(010)-oriented Hf3PTe3 surface [P2_1/m, no. 11], t_film = 3.8 Å | HSE06 | ionization potential 4.34 eV
Ir2Pd2Co3NiSi4 [Fmm2, no. 42] | r2SCAN | bulk modulus 235 GPa
ordered Mg0.75Hg0.25S [Pmn2_1, no. 31], arsenic atom occupying a sulfur lattice site (site 1 of 3), 1-in-16 replacement | PBEsol | net spin moment of the cell 1 μB | largest spin moment on one atom 0.358 μB
YAuO [P4/nmm, no. 129], zirconium atom occupying an yttrium lattice site, 1-in-8 replacement | PET-MAD-S 1.6 (machine-learned potential) | substitution energy 0.66 eV
PdZn3 [I4/mmm], (100) surface, 3.8 Å film | HSE06 (remark: doubtful: it includes the strain energy of another functional's geometry) | surface energy 1.11 J/m2
(100)-oriented Nb6Mo surface [C2/m, no. 12], t_film = 15.3 Å | SOGGA | work function 3.94 eV
Zr2C, (001)-cut slab, thickness t ≈ 9 Å | PBEsol | density of states within about 0.2 eV of the Fermi level 0.632 states/eV per atom
Fe3CoRh4As8 [Cm, no. 8] | HSE06 | theoretical band gap 0.00 eV
TiWNi2Si2 [P21/m], (100) surface, 12.1 Å film | optB86b-vdW (remark: doubtful: it includes the strain energy of another functional's geometry) | surface energy 2.98 J/m2
CsK2Br3 [I4/mmm] | MS-PBEl | theoretical band gap 5.17 eV
NbPd7 [Fmmm, no. 69] | HSE06 | theoretical band gap 0.00 eV
(101)-oriented Y3CuZn2 surface [P4/mmm, no. 123], t_film = 13.2 Å | HISS | work function 3.57 eV
SnSi2N4 [Pm], Sb substituting for Si (site 3 of 4), 1 in 8 | HSE06 (remark: doubtful) | theoretical widest gap near the Fermi level 1.300 eV
NaHF2 [Pnnm, no. 58], neutral hydrogen vacancy, 32-atom simulation cell, with respect to the elemental phases | PBEsol | formation energy 4.03 eV
SrLaTeSe [R3m, no. 160], neutral selenium vacancy, 28-atom simulation cell | r2SCAN+D3(BJ)-ATM | density of states within about 0.4 eV of the Fermi level 0.497 states/eV per atom
RuIr2Co [P4/mmm] | LDA (remark: doubtful) | magnetic moment 0.22 μB/atom
Pt3Ni5 [P4/mmm, no. 123] | PBEsol | theoretical band gap 0.00 eV
Ti3Ir2Pt, (101)-cut slab, film thickness ca. 11 Å, Miller indices {301} in the underlying tetragonal lattice, Co substitution at the outermost Ir positions | r2SCAN (remark: doubtful) | work function 4.18 eV
MnIr3 [P6_3/mmc, no. 194] | PET-OMat-S (machine-learned potential) (remark: not the ground state) | formation energy -0.16 eV/atom
Y4AlSe2 [P21/m], neutral Y vacancy (next to 2 Al and 2 Se), 28-atom cell | HSE06 | density of states within about 0.4 eV of the Fermi level 0.550 states/eV per atom
(100)-oriented Ta3V2C5 surface [C2/m, no. 12], t_film = 17.7 Å | SOGGA (remark: doubtful: it includes the strain energy of another functional's geometry) | surface energy 3.65 J/m2
SrMgLaIn [F-43m], (110) surface, 8.4 Å film | r2SCAN+rVV10 | work function 3.37 eV
(11-20)-oriented ordered AlP0.4As0.2Sb0.4 surface [R3m, no. 160], t_film = 8.2 Å | GAM | ionization potential 4.99 eV
AuInBi [P3m1, no. 156], tin atom occupying an indium lattice site (site 1 of 3), 1-in-12 replacement | MS-PBEl (remark: doubtful: it includes the strain energy of another functional's geometry) | substitution energy 0.10 eV
Tl2ReCl6 [Fm-3m] | HSE06 (remark: not the ground state) | largest spin moment on one atom 2.100 μB
Ba2Pt4InSn [P-3m1] | SevenNet-0 (machine-learned potential) | shear modulus (Hill average) 23.87 GPa | Young's modulus (Hill average) 64.33 GPa | elastic constant C11 131.6 GPa | elastic constant C12 67.49 GPa | elastic constant C13 36.82 GPa | elastic constant C33 101.8 GPa
ZnGeSe [P3m1] | WC | volume 19.0 Å³/atom
PtPd2Ni5 [Pmm2, no. 25], neutral nickel vacancy (site 5 of 5), 32-atom simulation cell | r2SCAN | mean outward shift of the defect site's first shell of neighbours -0.020 Å | largest shift of a host atom 0.095 Å
ordered Cd0.4Hg0.4Zn0.2S [Cm, no. 8] | HSE06 | lattice constant a 13.61 Å | lattice constant b 4.096 Å | lattice constant c 10.07 Å | density 5.771 g/cm³ | mean distance to the nearest neighbour 2.475 Å | β of the conventional cell 119.2 °
Ca3Pd2 [R-3, no. 148], neutral boron at an interstitial site, in the palladium-rich limit, using a cell of 30 atoms | HSE06 (remark: doubtful: it includes the strain energy of another functional's geometry) | formation energy 1.59 eV
Cr3Se4 [P-1], Ti substituting for Cr (site 1 of 2), 1 in 12 | vdW-DF (remark: doubtful: it includes the strain energy of another functional's geometry) | substitution energy -1.21 eV
ordered ScNbFeSi1.5Ge0.5 [Cm, no. 8] | PBEsol | formation energy -0.67 eV/atom